CaWO4 (I41/a), V substituting for Ca, 1 in 8 by HSE06 → lattice parameter a 5.235 angstrom, cell length c 11.41 angstrom, mean dopant-site bond length (CN = 8) 2.451 angstrom, volume change per atom -1.006 %
HgMgO2 (#166) by B3LYP → computed maximum bandgap in the neighbourhood of the Fermi energy 3.936 eV, computed occupied-unoccupied gap 3.936 eV
AgBa2 (#139) by PBEsol → electronic density of states near the Fermi level (within about 0.2 eV) 0.934 states/eV per atom, mean magnitude of the group velocity on the Fermi surface 3.870 10⁵ m/s, arithmetic mean of the Voigt and Reuss shear moduli 10.37 GPa, E_VRH 25.95 GPa, elastic stiffness coefficient c11 37.21 GPa, elastic stiffness coefficient c12 10.05 GPa
Ti2ZnMnO6 (#146), Zn_Ti^{0} defect (site 2 of 2), supercell of 40 atoms by r2SCAN → mean outward displacement of first-shell atoms from the defect site 0.143 angstrom, max. displacement of host atoms 0.277 angstrom
ZrCu4Al8 (Immm), neutral C interstitial, 26-atom cell by HISS → electronic density of states near the Fermi level (within about 0.4 eV) 0.237 states/eV per atom
Ru2PtCoAl4 (P4/mmm), Fe substituting for Ru (site 1 of 2), 1 in 8 by PET-OMat-S (machine-learned potential) → energy of substitution 0.74 eV
infinite-layer CuCaO2, Sn_Cu defect, substituted fraction x = 1/8 by TASK → electronic density of states near the Fermi level (within about 0.4 eV) 0.103 states/eV per atom
YCaSeS (#160), (11-20) surface, 9.9 Å thick by HSE06 → E_vac − EF 2.30 eV
RhCoPt2 (R-3m), (10-10) surface, 7.8 Å film by PBEsol → net magnetic moment μ 0.61 μB per atom
AlV5 (#65), (100) surface, 6.4 Å thick by PBEsol → electronic density of states near the Fermi level (within about 0.2 eV) 1.220 states/eV per atom
FeSrO6I (#149), V_O^{0} defect, supercell of 27 atoms by PBEsol (remark: not the ground state; doubtful: two programs disagree under PBEsol) → total magnetization of the cell 15 Bohr magnetons, highest spin magnetic moment among all atomic sites 3.840 Bohr magnetons
CaZnCl4 (I41/a) by PBEsol → mass per unit volume 3.019 g cm⁻³, average nearest-neighbor distance ⟨dNN⟩ 2.365 angstrom, lattice parameter a 6.286 angstrom, cell length c 13.77 angstrom, average distance from Ca to its 8 nearest neighbors 2.864 angstrom
CuRh4Hf5 (#123), (110) surface, 4.6 Å thick by HISS (remark: doubtful: it includes the strain energy of another functional's geometry) → surface energy σ 1.62 J/m^2
TlFeO3 (#148) by HSE12 (remark: not the ground state) → net magnetic moment μ 0.61 μB per atom
Sn2V5Ti (#115) by HSE06 → electronic density of states near the Fermi level (within about 0.4 eV) 0.938 states/eV per atom
Ni3Pt3Co, film, in (010) orientation,, thickness ≈ 7 Å, indices referred to the ordered cell, Pd substituted for the outermost Pt by HSEsol → electronic density of states near the Fermi level (within about 0.2 eV) 0.324 states/eV per atom, spin polarization near the Fermi level -14.71 %, highest spin magnetic moment among all atomic sites 2.389 Bohr magnetons
RbLiMoO4 (P63) by HSE06 → lattice parameter a 5.582 angstrom, cell length c 9.577 angstrom, mass per unit volume 3.243 g cm⁻³, average nearest-neighbor distance ⟨dNN⟩ 1.949 angstrom, average distance from Rb to its 3 nearest neighbors 2.934 angstrom
Mg3Hg2Se5 (I-4m2) by HSE06 → V/N 27.6 Å³/atom
Pt4Co3Fe (#139), V_Pt^{0} defect, supercell of 32 atoms by r2SCAN → electronic density of states near the Fermi level (within about 0.4 eV) 0.650 states/eV per atom, spin polarization near the Fermi level -55.36 %, total magnetization of the cell 44.22 Bohr magnetons, highest spin magnetic moment among all atomic sites 3.419 Bohr magnetons
Fe5Ge (#164) by PBEsol → lattice parameter a 3.975 angstrom, cell length c 4.876 angstrom, mass per unit volume 8.755 g cm⁻³, average nearest-neighbor distance ⟨dNN⟩ 2.411 angstrom, minimum nearest-neighbour distance 2.399 angstrom
BiIn6Sb2Se3 (#12) by r2SCAN → formation energy from the elements -0.33 eV per atom
Co5Fe (#164) by PBEsol → net magnetic moment μ 1.85 μB per atom
ZrTiPd (P4/mmm) by MS-B86bl → computed E_gap 0.00 eV
MgS2C2O6F6 (#148), two-dimensional crystal, 2-layer-thick film by r2SCAN+D3(BJ) → electron affinity 0.59 eV